According to r2SCAN+rVV10, a surface Si atom (bonded to 3 Si, and to Ta of the adsorbate; 0.3 Å below the adsorbate-free surface's top heavy atom) beside intact adsorbed TaF5 on bare Si(100), with buckled dimers (p(2×2)) (coverage 0.85 per nm²) (remark: partly dissociated, with a bond stretched by over 18%) has a minimum Si–Si bond length of 2.34 Å, a length of the longest silicon–silicon bond of 2.37 Å and a bond length between surface Si and adsorbate Ta of 2.70 Å.
At the DFT (PBEsol) level, α-diniobium carbide (Pnma, No. 62) (r2SCAN-optimized geometry with lattice parameters b < c < a) shows a Sharvin conductance per unit area through the (001) plane of 0.221 ×10¹⁵ S/m², a Sharvin conductance per unit area through the (100) plane of 0.172 ×10¹⁵ S/m², a Sharvin conductance per unit area through the (010) plane of 0.189 ×10¹⁵ S/m², a Sharvin conductance per unit area through the (110) plane of 0.188 ×10¹⁵ S/m², a Sharvin conductance per unit area through the (101) plane of 0.215 ×10¹⁵ S/m² and a Sharvin conductance per unit area through the (011) plane of 0.200 ×10¹⁵ S/m².
According to rev-vdW-DF2, the reaction MoBr4* + SiCl3* → MoBr3* + SiBrCl3* on the Si-terminated tetragonal MoSi2(112) surface (remark: this method missed its lab check; close to its periodic image, so may depend on the cell's size; further bonds break past the saddle) has an activation barrier with respect to the separately adsorbed reactants of 1.43 eV.
At the HSE06 ΔSCF on r2SCAN+rVV10 geometries level, an O atom (bonded to C, and to Hf of the surface; accepting an H bond from O) of intact adsorbed hexafluoroacetylacetone (enol) on OH-terminated amorphous HfO2 (6.7 OH nm⁻²) (adsorbate coverage of 0.84 per nm²) (remark: not checked against measurements; one small patch, and a learned potential made the glass; at best metastable, as a reacted form is lower; a bond of the surface opens) shows a core-level O 1s binding-energy shift (relative to O bonded to C in gaseous Hhfac) of -2.32 eV.
According to PBE0-D3(BJ), the gas-phase reaction GaCl3(NHMe2) → GaCl3 + HNMe2 has a r(Ga-N), leaving ligand, reactant geometry of 2.049 Å, a total Mayer-Wiberg bond order to the leaving ligand of 0.45, a reciprocal of the compliance constant of the bond that breaks of 136 N/m, a Bader charge of the leaving ligand in the reactant of 0.17 e and an electronic dissociation energy to unrelaxed fragments of 201 kJ mol⁻¹.
At the HSEsol level, a F dopant on a N site neighboring a Li dopant on a Ga site in hexagonal gallium nitride (lowest-energy configuration for each charge state) (remark: not checked against measurements) shows a ΔV_rel (q = +1, EF = EV) of 5.5 Å^3, a relaxation volume at charge +1, Fermi level at the bottom of the conduction band of 11.4 Å^3, a slope of defect formation energy vs. (001) biaxial tensile strain, charge state +1, Fermi level at VBM of -177 meV/%, a lowest slope of formation energy vs. tensile strain among defect orientations, uniaxial stress along [100], charge +1, Fermi level at the valence band maximum of -66 meV/% and a maximum strain derivative of the defect formation energy over orientations, uniaxial tension along [100], charge state +1, Fermi level at the VBM of -56 meV/%.
At the optB88-vdW//rev-vdW-DF2 level, the AlCl3/Mo(111) adsorption system (remark: the same calculation in rev-vdW-DF2 missed its lab check) shows a ΔE_ads (negative for stable adsorption) of -3.83 eV and a formation energy relative to Al(s), HCl(g) and H2(g) of -7.11 eV.
At the DFT (PBEsol) level, the Sn_Ti substitutional defect at the (011) twin boundary in C54-type TiSi2 (1 solute atom per 1.13 nm², axes chosen with a < b < c) (remark: not checked against measurements; the fracture surfaces are metastable) shows a solute-induced change in the work of separation per solute atom in the Rice-Wang model, solute staying where cleavage leaves it (negative = embrittling) of -3.08 eV.
According to r2SCAN-D4/SMD//B3LYP-D4, H2PO4⁻-mediated Al–N bond scission in the AlN model cluster Al(OH)2(H2O)-NHAl(OH)2(H2O) in water (microsolvated by 3 additional H2O, etchant at 1 M, associative route (new group binds the metal first), not the lowest identified) (remark: this method missed its lab check; the metal has fewer neighbors than in many solids, so may react far more easily than its film; the metal may hold too few waters; ωB97M-V's barriers on metals are below measured ones; forms with a further bridge, which can be much lower, were left out) has a Gibbs free energy of activation ΔG‡ at 25 °C for the greatest climb from the reactants or any previously reached minimum of 42.1 kJ mol⁻¹.
At the harmonic transition-state theory on r2SCAN+rVV10//rev-vdW-DF2 level, the elementary step cyclo[CH2CH2CH2CH2CH2CH]* → cyclo[CH2CH2CH2CH2CHCH]* + H* on the Ni(111) surface (remark: the same calculation in rev-vdW-DF2 missed its lab check on barriers) shows a log10 kf(200 °C) in s⁻¹ of 10.7, a log10 kf(300 °C) in s⁻¹ of 11.1, a log10 kf(400 °C) in s⁻¹ of 11.4 and a common logarithm of the rate constant of the back reaction in s⁻¹ per site, at 300 °C and unit coverages of 6.3.
At the HSE06 ΔSCF on r2SCAN+rVV10 geometries level, a C atom (in C2H7OSi; bonded to 3 H and Si; one of 2 alike) of the adsorbed product of the step O-SiMe2(NMe2)* + H2O → O-SiMe2(OH)* + HNMe2 (earlier: SiMe2(NMe2)2 binds at O-H and loses NMe2 as HNMe2) on OH-terminated amorphous SiO2 (4.1 OH nm⁻²) (adsorbate coverage of 0.69 per nm²) (remark: its lab check passed, but had no case like this; one small patch, and a learned potential made the glass; the surface is metastable, as it has a lower form; the product may have lower forms) shows a C 1s binding energy (referenced to the vacuum level of the adsorbate-free surface, calibrated to one measured line) of 289.98 eV.
According to a mean-field microkinetic model on RPBE//rev-vdW-DF2 (worse than guessing on published processes), thermal ALD of IrSi on Si-terminated IrSi(011) (b < a < c) using Ir(Me-amd)(CO)2 followed by SiH2I2 (doses: 10 Pa for 2 s then 100 Pa for 10 s, with 5 s purges, Me-amd: N,N'-dimethylacetamidinate) (remark: this model missed its lab check; growth from the precursor alone may be false; the precursor already loosens a ligand as it lands; the model has no sink for the precursor's carbon, so any that stays limits growth; some by-products' volatility is assumed; unlimited, CVD-like growth from an endless supply of gas, off the film's composition, with solid C favoured) has a net Ir loading per cycle at T = 300 °C of 5.7 atoms/nm², a net Si loading per cycle at T = 300 °C of 0.88 atoms/nm², a net Ir loading per cycle at T = 400 °C of 27 atoms/nm² and a net Si loading per cycle at T = 400 °C of 3.4 atoms/nm².
At the ωB97M-V//ωB97X-D3(BJ) level, gaseous MoHF4 (name: tetrafluorohydridomolybdenum) shows an E(anion, optimized) − E(anion, neutral geometry) of -1.03 eV.
According to rev-vdW-DF2//r2SCAN+rVV10, aniline adsorbed on OH/NH-covered β-Si3N4(0001), with 6.0 OH nm⁻² and 6.0 NH nm⁻² (1.50 nm² supercell) (remark: not checked against measurements; the slab has a lower form) has a molecular adsorption energy (negative if bound) of -0.70 eV.
At the CCSD(T)//ωB97X-D3(BJ) level, the gas-phase dissociative electron attachment e⁻ + SiMeBr → SiBr⁻ + CH3 (remark: not checked against measurements) shows a thermodynamic energy threshold E_thr at 0 K of 1.71 eV.
At the hybrid DFT (HSE06) level, an Al dopant on a Ge site in rutile germanium dioxide (P42/mnm, No. 136) (charge 0, spin 1/2, about Cs symmetry, nucleus: O with 1 Al at 1.97 Å and 2 Ge at 1.98 to 2.02 Å, with the most spin) shows a ¹⁷O HFC principal value Aii (lowest in magnitude) of 64.6 MHz, a ¹⁷O principal hyperfine coupling constant (middle by magnitude) of 66.8 MHz, a ¹⁷O HFC principal value Aii (greatest in magnitude) of -295 MHz and a core contribution to the ¹⁷O Fermi contact term of 103 MHz.
At the r2SCAN + T-matrix level, a P dopant on a C site in 3C-silicon carbide (F-43m, No. 216) (charge state +1) (remark: not checked against measurements; the defect's scattering is probably a little low; a weak resonance can come from the cell's size) shows a phonon-scattering resonance frequency f_res of 7.4 THz.
At the PBE0-D3(BJ)//ωB97X-D3(BJ) level, gaseous BF3 (name: boron trifluoride) shows an IP_vert of 15.25 eV and an adiabatic ionisation energy of 15.07 eV.
According to DFT (r2SCAN), an O atom (bonded to 3 Ga; 2.83 Å from the defect) at an O vacancy (charge 0; the missing O was bonded to 3 Ga; nearest metals Ga at 1.3 Å, Ga at 1.7 Å, Ga at 3.0 Å, Ga at 3.2 Å and Ga at 3.3 Å) in non-crystalline Ga2O3 (remark: not checked against measurements; a learned potential made the glass; includes a lasting rearrangement of the glass; with the core hole its sign may differ) has an initial-state chemical shift of the O 1s binding energy from its mean in the defect-free film of 0.03 eV and an initial-state contribution to the O 1s binding energy shift, referenced to the same atom with no defect present of -0.24 eV.
According to HSE06 on r2SCAN geometries, an O atom (bonded to 2 In and 2 Zn; 2.39 Å from the defect) at an O vacancy holding one H (charge +1; as H on metal; the missing O was bonded to 2 In and 1 Zn; nearest metals In at 2.1 Å, In at 2.1 Å, Zn at 2.3 Å, Ga at 2.9 Å and Zn at 3.1 Å) in non-crystalline InGaZnO4 (remark: such values missed their lab check; a learned potential made the glass; the structure isn't a minimum in HSE06) has a C_Q(¹⁷O) of 2.58 MHz.
According to BEEF-vdW on rescaled rev-vdW-DF2 geometries, I in place of one N atom in the top plane of the TiN(100) surface (I does not stay on-site when relaxed) (remark: the same calculation in rev-vdW-DF2 missed its lab check on pure metals; run without spin, though it may be magnetic; reference state: run without spin, though it may be magnetic) has an E_segr from a like site at 4.3 Å depth to this site (negative if exothermic) of -10.82 eV.
At the DFT (r2SCAN) level, a Zn atom (bonded to 4 O at 1.84 to 2.10 Å) in amorphous In-Ga-Zn oxide (In:Ga:Zn = 2:1:3) (defect-free, quenched sample 2) (remark: such values missed their lab check; a learned potential made the glass) shows a ⁶⁷Zn quadrupole coupling C_Q (eQV_zz/h) of -31.9 MHz and an EFG asymmetry parameter η of 0.53.
According to HISS, V_O near the a-HfO2/a-In3GaZn2O8 interface (distance to interface 1 = 1.7 Å, in a-In3GaZn2O8, nearest neighbors 1 × Ga, 2 × In, 1 × Zn) (remark: one site in one model; a nearby site is lower; a lower state of another sort isn't counted; a lower structure may be missing; the same calculation in HSE06 missed its lab check) has an effective correlation energy U for defect charge q = +1 of -0.83 eV.
At the rev-vdW-DF2//r2SCAN+rVV10 level, SiH2I2 adsorption on clean Ia-3 Y2O3(111) (coverage 0.52 per nm², reacted: split into SiH2I (on O and Y) and I (on Y), 1 I-Si bond opened) (remark: not checked against measurements; other products may be lower) shows a reaction energy for chemisorption from the gas, with reaction at the surface (negative = exothermic) of -3.93 eV.
At the ωB97X-D3(BJ) level, gaseous HfMeCl2 (name: dichloro(methyl)hafnium) shows a Hf–C distance of 2.199 Å, a r(Hf-Cl) (center to ligand) of 2.343 Å, a smallest angle subtended at hafnium by its carbon and chlorine neighbours of 115 degrees, a max. bond angle C-Hf-Cl of 116 degrees and a chlorine–hafnium–chlorine angle of 129 degrees.
According to ωB97M-V//ωB97X-D3(BJ), the gas-phase dissociation As(SiMe3)Cl2⁺ → As(SiMe3)Cl + Cl⁺ (remark: not checked against measurements) has a reaction energy for dissociation at 0 K of 8.02 eV.
According to hybrid DFT (HSE06), the N_O defect in a-In-Ga-Zn-O with a cation ratio of In:Ga:Zn = 4:2:3 (first shell of the O site before the defect is introduced: Ga at 1.85 Å, In at 2.09 and 2.14 Å) (remark: a learned potential made the glass; not checked against measurements, and a related check on crystals missed; a single hole may be bound too weakly; one site in one model) has an E_CBM - E(+/0) of 1.15 eV and an E(+/0) - E_VBM of 1.06 eV.
At the r2SCAN-D4//ωB97X-D3(BJ) level, gaseous W(PF3)2 (name: bis(trifluorophosphine)tungsten) (remark: not checked against measurements; a ground state's spin is unsure) shows an adiabatic ionisation energy of 7.14 eV.
According to LAK on r2SCAN geometries, an O atom (bonded to 2 Ga and 2 Zn; to 1 Ga and 2 Zn without the defect; 2.84 Å from the defect) at interstitial H (charge -1; as H on metal; nearest metals Ga at 1.5 Å, Zn at 2.2 Å, Zn at 2.3 Å, Zn at 2.9 Å and Zn at 3.4 Å) in amorphous Ga-Zn-O with Ga:Zn = 1:2 (remark: such values missed their lab check; a learned potential made the glass; usually not the lowest form at this charge) has a C_Q(¹⁷O) of 2.86 MHz.
At the DFT (r2SCAN) level, antipolar o-Hf0.5Zr0.5O2 (Pbca) containing 12.5% Y and 6.25% Ti on a cation basis plus compensating V_O on 3.12% of the O sublattice (fully relaxed, single Hf13Zr13Y4Ti2O62 SQS) (remark: not checked against measurements) shows a shortest pseudocubic lattice parameter of 5.063 Å, a median of the three pseudocubic lattice parameters of 5.126 Å and a largest of the three pseudocubic cell lengths of 5.254 Å.
According to DFT (r2SCAN), a Zn atom (bonded to 4 O; 4.00 Å from the defect) at an O vacancy holding one H (charge +1; as H on metal; the missing O was bonded to 1 In, 1 Ga and 1 Zn; nearest metals Ga at 1.8 Å, Zn at 1.9 Å, In at 2.2 Å, In at 3.5 Å and Ga at 3.5 Å) in amorphous In-Ga-Zn oxide (In:Ga:Zn = 2:1:2) (remark: such values missed their lab check; a learned potential made the glass) has a ⁶⁷Zn quadrupole coupling C_Q (eQV_zz/h) of 30.0 MHz and an EFG asymmetry parameter η of 0.04.
At the r2SCAN+rVV10//rev-vdW-DF2 level, SiH2Br(a) → SiH2(a) + Br(a) on the Si-terminated (110) face of Mo3Si (remark: not checked against measurements) shows a surface reaction energy ΔE, each adsorbate in its own cell of -0.22 eV.